Computed values

An O atom (bonded to 1 Al at 1.88 Å, 1 Ga at 1.90 Å and 2 Zn at 2.01 to 2.06 Å; 0.2 Å into the amorphous Al2O3 from the interface) in a stack of amorphous Al2O3 on amorphous InGaZn4O7 was studied in HSE06 ΔSCF (remark: atoms' shifts narrowly missed their lab check; one small model of the interface; includes this model's interface dipole), where its O 1s BE shift (reference: mean peak position inside the amorphous InGaZn<sub>4</sub>O<sub>7</sub> film) equals 0.91 eV. Within HSE06 ΔSCF on r²SCAN geometries, an O atom (of a hydroxyl; neighbours Zn at 1.92 Å (which has 4 O), Zn at 2.03 Å (4 O), Zn at 2.14 Å (4 O); H at 0.993 Å; 0.99 Å from the defect) at interstitial H (charge -1; as a hydroxyl; nearest metals Zn at 2.4 Å, Zn at 2.4 Å, Zn at 2.6 Å, Zn at 2.6 Å and Zn at 2.7 Å) in non-crystalline Ga-Zn oxide of metal composition Ga:Zn = 1:5 (remark: a learned potential made the glass; metals trap two of the electrons, and in HSE06 such forms are almost never as stable as charge +1; includes a lasting rearrangement of the glass; without the cell's charged background, about 0.2 eV higher per unit of positive charge) is found to have a XPS chemical shift ΔE<sub>b</sub> of the O 1s level relative to its mean in the defect-free film of 1.31 eV. Within HSE06 ΔSCF on r²SCAN geometries, an O atom (of a hydroxyl; neighbours Zn at 2.00 Å (which has 4 O), Zn at 2.15 Å (4 O), In at 2.18 Å (6 O); H at 0.979 Å; 0.98 Å from the defect) at interstitial H (charge +1; as a hydroxyl; nearest metals Zn at 2.5 Å, Zn at 2.5 Å, In at 2.6 Å, Zn at 2.7 Å and Ga at 3.1 Å) in am-InGaZnO<sub>4</sub> (remark: a learned potential made the glass; includes a lasting rearrangement of the glass; without the cell's charged background, about 0.2 eV higher per unit of positive charge) is found to have a XPS chemical shift ΔE<sub>b</sub> of the O 1s level relative to its mean in the defect-free film of 1.69 eV. An O atom (bonded to 2 Si at 1.61 to 1.62 Å with an angle of 148°; 3.0 Å from the defect's centre; 2.6 Å into the amorphous Si4O5N2 from the interface) at an N dangling bond (backed by two Si) with S in place of the N (charge 0; 4.8 Å into the amorphous Si4O5N2 from the interface) in a stack of Si4O5N2 on Si(001) was studied in r²SCAN ΔSCF on HSE06 geometries (remark: atoms' shifts narrowly missed their lab check; one small model of the interface), where its O 1s binding energy shift relative to the average inside the defect-free amorphous Si<sub>4</sub>O<sub>5</sub>N<sub>2</sub> equals -0.26 eV.